Computed values

compound & system & functional & remark & mean Cl-Hf ICOHP (added Cl bonded to 2 Hf) [eV] & mean Cl-Hf bond order ICOBI (added Cl bonded to 2 Hf) \\
\hline
hydroxyl-terminated monoclinic-phase HfO$_{2}$(001) carrying 7.6 bridging OH groups per nm², after 0.9 OH groups per nm² were each replaced by one Cl & cell area 1.05 nm² & r2SCAN+rVV10 & from a provisional projection & -3.02 & 0.45 \\